When TiWO5 (Amm2) is calculated with PET-MAD-S 1.6 (machine-learned potential), the volume is 13 Å3/atom.

When TaWS2Se2 (P3m1) (+1.5% biaxial strain in the (0001) plane) is calculated with r²SCAN+rVV10, the strain perpendicular to the (0001) plane is -0.515 %.